Simulation summary

Within HSE06@PBE, the (100) surface of Al5PAs4 in I-4 (4.5 Å film) is found to have a calculated lowest direct bandgap of 1.298 eV.
Within MACE-MPA-0+D3(BJ) (machine-learned potential), NaLiTaNbO6 in C2 is found to have an atomic volume of 13.0 Å3/atom.
The neutral Si vacancy (next to 1 C) in Si$_{7}$C in No. 215 (32-atom cell) was studied in GFN1-xTB (tight binding), where its density of states within about 0.4 eV of the Fermi energy equals 0.348 states/eV per atom.
A two-dimensional crystal of PbBi$_{2}$Se$_{4}$ in No. 166 (2 layers) was studied in rev-vdW-DF2, where its EA equals 5.29 eV.
Within LDA, the (100) facet of zirconium titanate in No. 119 (7.8 Å film) is found to have an EA of 4.38 eV.
InBi in P4/nmm was studied in GGA-PBEsol, where its lattice parameter a equals 4.888 Å, its unit-cell edge length c equals 4.864 Å, its density ρ equals 9.252 g cm⁻³, its mean nearest-neighbor separation equals 3.120 Å and its minimum atomic pair distance r$_{min}$ equals 3.120 Å. As measured, it has a = 5.015, c = 4.781 Å.
Mg$_{6}$ZnCdS$_{8}$ in No. 2 was studied in GGA-PBEsol (remark: doubtful: it relaxed to a cell whose proportions differ from the given one's by over 8%), where its atomic volume equals 17.5 Å3/atom.
Within GGA-PBE, TaSn$_{2}$GeO$_{8}$ in No. 121 is found to have a density ρ of 7.690 g cm⁻³, a mean nearest-neighbor separation of 1.980 Å, a lattice parameter a of 5.043 Å, a unit-cell edge length c of 10.51 Å, a mean Sn–neighbor distance (4 nearest neighbors) of 2.100 Å and a mean Ta–neighbor distance (4 nearest neighbors) of 2.101 Å.
Within GGA-PBEsol, L12 NbRu$_{3}$ is found to have a density of states within about 0.2 eV of the Fermi energy of 1.147 states/eV per atom and a mean Fermi velocity ⟨v$_{F}$⟩ of 4.756 10⁵ m/s.
The (11-20) facet of RuPt in No. 187 (8.2 Å film) was studied in GGA-PBEsol, where its electron work function equals 5.08 eV.
The (11-20) facet of AuCuSn$_{2}$ in No. 164 (4.3 Å film) was studied in GGA-PBEsol (remark: doubtful: it includes the strain energy of another functional's geometry), where its surface energy σ equals 0.81 J/m^2.
Within WC, the (110) facet of zinc blende gallium phosphide in No. 216 (9.7 Å film) is found to have an EA of 4.31 eV. In the lab, it shows an electron affinity of 3.45 eV (single crystal, (110) face, cleaved surface, approximate preliminary value, photoemission).
TiNbO$_{4}$ in No. 119 was studied in HSEsol, where its calculated band gap E$_{g}$ equals 0.00 eV.
WMo2S3Se3 in Cm was studied in HSE06@PBE, where its calculated band gap E$_{g}$ equals 1.22 eV.
Within GGA-PBE, the (100) facet of NbCo$_{2}$SbS$_{2}$ in No. 31 (7.2 Å film) is found to have an electron work function of 4.47 eV.
Within GGA-PBE, a Mn substitutional on Ru in LaRu$_{2}$Al$_{2}$B in No. 123 (1 in 8) (remark: doubtful: it includes the strain energy of another functional's geometry) is found to have an energy of substitution of 1.03 eV.